ωB97M-V/C-PCM//B3LYP-D4 predicts that the transformation of HF plus Si(OH)3(OSiF3) into SiF3(OH) plus SiF(OH)3 under aqueous conditions (purely implicit solvation in pure water, undissociated molecules at 1 M) (remark: checked against only a few measurements) has a Gibbs energy of reaction at 25 °C of -31.2 kJ/mol. r2SCAN+rVV10 with HSE06 band edges gives B substituting for W in 2H-tungsten diselenide (chemical potentials referenced to the elemental phases) (remark: not checked against measurements) a formation energy with Fermi level in mid gap of 4.74 eV and a most stable charge with Fermi level in mid gap of -1 e. LAK on r2SCAN geometries gives InP (F-43m) with Si replacing 3.7% of the P atoms (7.3×10²⁰ cm⁻³) (regular array of uncharged dopant atoms, r2SCAN+rVV10-optimized cell of the undoped host, spin-orbit effects omitted) (remark: not checked against measurements) a band velocity relative to the undoped band's (corrected for the array's band folding, at the Fermi surface) of 0.97, a spectral weight kept by the unfolded band (at the Fermi surface) of 71 %, a share of the band on Si (at the Fermi surface) of 11 % and a share of the band on the replaced atom before doping (at the Fermi surface) of 2.7 %. harmonic transition-state theory on optB88-vdW//rev-vdW-DF2 gives decomposition of adsorbed HCOOH to adsorbed HCO and adsorbed OH on the Mo(110) surface (remark: the same calculation in rev-vdW-DF2 missed its lab check on barriers) a log10 of the forward rate constant in s⁻¹ (200 °C) of 11.3, a log10 of the forward rate constant in s⁻¹ (300 °C) of 11.7, a log10 of the forward rate constant in s⁻¹ (400 °C) of 12.0, a log10 of the backward rate constant in s⁻¹ (300 °C, per site at unit coverages) of -2.2 and a log10 of the reaction probability per collision from the gas (300 °C) of 0.0. harmonic transition-state theory on RPBE//rev-vdW-DF2 gives CH3CH(ads) → CH2CH(ads) + H(ads) on the W(110) surface a log10 of the forward rate constant in s⁻¹ (200 °C) of 11.7, a log10 of the forward rate constant in s⁻¹ (300 °C) of 11.9, a log10 of the forward rate constant in s⁻¹ (400 °C) of 12.1 and a log10 of the backward rate constant in s⁻¹ (300 °C, per site at unit coverages) of 4.7. PBE0-D3(BJ)/SMD//B3LYP-D4 predicts that the wet-etch step in which HCl in water breaks the In-P bond of the InP cluster model InCl2(H2O)-PH2 (with 3 extra waters treated explicitly, 1 mol L⁻¹ preassembled etchant, metal first coordinates the incoming group) (remark: this method missed its lab check; the metal has fewer neighbors than in many solids, so may react far more easily than its film; the metal may hold too few waters; ωB97M-V's barriers on metals are below measured ones) has a Gibbs energy barrier at 25 °C (largest rise from the reactants or any minimum reached first) of 41.5 kJ/mol and a log10 of the Eyring rate per bond in s⁻¹ (25 °C, 1 mol/L of preassociated etchant) of 5.5. PBEsol (partly with r2SCAN force constants) + T-matrix and Boltzmann transport gives Nb substituting for Sn in tetragonal rutile tin dioxide (charge state +1, free-carrier scattering neglected, defect concentration 1 × 10²⁰ cm⁻³, directionally averaged) (remark: the same calculation in r2SCAN missed its lab check on dopants that give free carriers; the defect's scattering is probably a little low; the change in the bonds probably reaches beyond the atoms calculated) a lattice thermal conductivity at 300 K (free paths limited by boundaries to 20 nm) of 9.86 W/(m K), a lattice thermal conductivity at 300 K (free paths limited by boundaries to 100 nm) of 17.8 W/(m K) and a lattice thermal conductivity at 300 K (free paths limited by boundaries to 1000 nm) of 27.0 W/(m K). r2SCAN+rVV10//rev-vdW-DF2 gives the reaction SiClCH3* → SiCH3* + Cl* on Ru/Si-terminated CsCl-type RuSi(110) (remark: the same calculation in rev-vdW-DF2 missed its lab check) an activation barrier from the adsorbed reactant of 0.47 eV. LAK on r2SCAN geometries predicts that an O atom (bonded to 1 In and 2 Ga; to 2 Ga and 1 Zn without the defect; 3.87 Å from the defect) at interstitial H (charge -1; as a hydroxyl; nearest metals Zn at 2.2 Å, Ga at 2.4 Å, Ga at 2.6 Å, In at 2.7 Å and Ga at 3.1 Å) in amorphous InGaZnO4 (a-InGaZnO4) (remark: such values missed their lab check; a learned potential made the glass; the structure isn't a minimum in HSE06; metals trap two of the electrons, and in HSE06 such forms are almost never as stable as charge +1; includes a lasting rearrangement of the glass) has a quadrupole coupling C_Q of ¹⁷O of 3.68 MHz. rev-vdW-DF2 on r2SCAN+rVV10 geometries predicts that one triplet O2 molecule in hydrogenated amorphous silicon carbide (SiC:H) with 42% H (modelled as Si40C44H60) (at one cell's lowest site, centred 2.07 Å from the nearest atom of the undisturbed glass, closest contact O to H 1.97 Å) (remark: not checked against measurements; the glass is a bond-switching model; the search can miss sites where the gas takes an electron or reacts) has a solution energy (from the free gas, negative if bound) of 0.17 eV. ωB97X-D3(BJ) gives gaseous OsOF2 (name: difluorooxoosmium) a Os-O distance of 1.622 Å, a Os-F distance (center to ligand) of 1.848 Å, a F-Os-F angle of 106 degrees and a F-Os-O angle of 127 degrees. r2SCAN with semicore states gives an O atom (bonded to 2 In and 2 Ga at 2.01 to 2.18 Å) in amorphous In-Ga oxide (In:Ga = 1:1) (defect-free, quenched sample 1) (remark: such values missed their lab check; a learned potential made the glass; the sign means little, as η is near 1) a quadrupole coupling C_Q of ¹⁷O of 2.64 MHz. r2SCAN-D4/SMD//B3LYP-D4 with no outer waters gives the aqueous conversion of [WO2(HPO4)(OH)2(H2O)]²⁻ (distorted octahedral, singlet, ligand bound by 1 phosphoryl O, protonated at phosphoryl O) to [WO3(H2PO4)(OH)]²⁻ (trigonal bipyramidal, singlet, ligand bound by 1 phosphoryl O, protonated at phosphoryl O ×2) (balanced by liquid water; ligand, in any protonation state: phosphate) (remark: not checked against measurements) a standard Gibbs energy change at 25 °C of -2.3 kJ/mol. rev-vdW-DF2 predicts that atomic Br adsorbed on the clean RuAl(110) surface (θ = 1.00 nm⁻²) has a shortest bond from adsorbate Br to surface Ru of 2.58 Å. r2SCAN meta-GGA predicts that O interstitial migration in tetragonal titanium aluminide (TiAl) (space group P4/mmm, no. 123) (highest-energy TS for 3D migration, O coordination: 2 Al + 2 Ti) (remark: run without spin, though r2SCAN would give the crystal moments) has a vibrational energy ħω of O in the fixed host (lower of two modes across the path) of 50 meV and a vibrational energy ħω of O in the fixed host (higher of two modes across the path) of 84 meV. r2SCAN+rVV10//rev-vdW-DF2 predicts that the decomposition of surface-bound SiF2CH3 to surface-bound CH3 and SiF2 on silicon-terminated Mo3Si(110) (remark: not checked against measurements) has a reaction energy (each species adsorbed separately) of 0.17 eV. HSE06+rVV10 on r2SCAN+rVV10 geometries predicts that one Mo atom on free-standing monolayer graphene with a single C vacancy at 6% biaxial stretching (remark: not checked against measurements; leaving the opening costs more) has a barrier to pass through the sheet from where it lands of 1.59 eV. r2SCAN meta-GGA gives a Zn atom (neighbours O at 1.91, 1.96 and 1.96 Å; nearest metal Ga at 2.84 Å; 1.73 Å from the defect) at an O vacancy (charge +1; the missing O was bonded to 1 In, 1 Ga and 1 Zn; nearest metals Ga at 1.6 Å, Zn at 1.7 Å, In at 2.3 Å, Zn at 3.4 Å and In at 3.5 Å) in amorphous indium gallium zinc oxide with an atomic ratio of In:Ga:Zn = 5:1:3 (remark: a learned potential made the glass; it may ionize in a larger cell; this form is never the stable one in HSE06) a net s spin on the atom (in its PAW sphere) of 0.027 electrons, a net p spin on the atom (in its PAW sphere) of 0.040 electrons and a net d spin on the atom (in its PAW sphere) of 0.016 electrons. ωB97M-V//ωB97X-D3(BJ) gives the gas-phase dissociation AsH2(OSiMe3)⁻ → AsH(OSiMe3) + H⁻ (remark: not checked against measurements) a dissociation energy at 0 K of 2.15 eV. LAK on r2SCAN geometries predicts that an O atom (neighbours Ga at 1.80 Å (which has 4 O), Zn at 1.94 Å (5 O), Zn at 1.95 Å (4 O); 2.33 Å from the defect) at interstitial H (charge 0; as H on metal; nearest metals Zn at 1.9 Å, Zn at 2.5 Å, Ga at 2.5 Å, Zn at 2.7 Å and Ga at 3.0 Å) in amorphous indium gallium zinc oxide with an atomic ratio of In:Ga:Zn = 1:3:2 (remark: a learned potential made the glass; the structure isn't a minimum in HSE06; this form is never the stable one in HSE06) has a net s spin on the atom (in its PAW sphere) of 0.004 electrons and a net p spin on the atom (in its PAW sphere) of 0.109 electrons. harmonic transition-state theory on rev-vdW-DF2 gives the reaction Ir(CH2CHCH2)3* → Ir(CH2CHCH2)2* + CH2CHCH2* on Al/Ir-terminated IrAl(110) (remark: this method missed its lab check on barriers; a bond is so stretched that an adsorbate may be little more than its pieces; only an estimate, as no saddle converged) a log10 of the backward rate constant in s⁻¹ (300 °C, per site at unit coverages) of -16.6. optB88-vdW on rev-vdW-DF2 geometries predicts that an ordered monolayer of the thiol C12H26S (R-SH → RS* + H*, R = dodecyl, H* on a surface anion) on bare m-WO3(001) surface (remark: not checked against measurements; a small difference, which magnifies errors; at one density or more, protons moved, so the layer isn't quite the equation's product) has a reaction energy per added molecule (on going from 1.84 to 3.69 per nm², negative if favourable) of -2.5 eV. HSE06 hybrid DFT predicts that oxygen vacancy in TiN(001)/m-HfO2(010)/TiN(001) stack with 3.7 extra O atoms per nm² (in the m-HfO2 dielectric, 6.7 Å from the terminating plane of the electrode at interface 1, first shell of 3 Hf, density per area 9.4×10¹³ cm⁻²) (remark: one site in one model; includes a wider rearrangement of the stack; a lone defect's would differ; not checked against measurements) has a formation energy at the electrode's Fermi level (against O2 molecules) of 5.69 eV, a scavenging energy to move this site's O into the electrode (negative if favourable) (on an inner site of the electrode's N, which is pushed towards the interface or into it) of 6.71 eV, a scavenging energy to move this site's O into the electrode (negative if favourable) (in a vacancy of N that the electrode already has) of 1.88 eV and an energy to move this site's O to the nearer interface (negative if favourable) of 3.53 eV. HSE06 hybrid DFT gives the Σ21 (4-21)[11-2] symmetric tilt grain boundary in diamond-cubic Si (remark: not checked against measurements) a work of separation of 2.49 J/m².